DFT results

Formula & System & Theory & Remark & Mo 3d5/2 binding energy (referenced to the Fermi level, calibrated to one measured line) [eV] & Mo 3d5/2 BE shift from the substrate signal [eV] \\
\hline
bare Mo(110) surface & surface Mo atom (bonded to H and 10 Mo, and to Si of the adsorbate; level with the adsorbate-free surface's top heavy atom; one of 2 alike) beside intact adsorbed SiH2(NHtBu)2, surface coverage 0.65 nm⁻² & PBEsol ΔSCF on r2SCAN+rVV10 geometries & its lab check passed, but had no case like this; at best metastable, as a reacted form is lower & 227.54 & -0.35 \\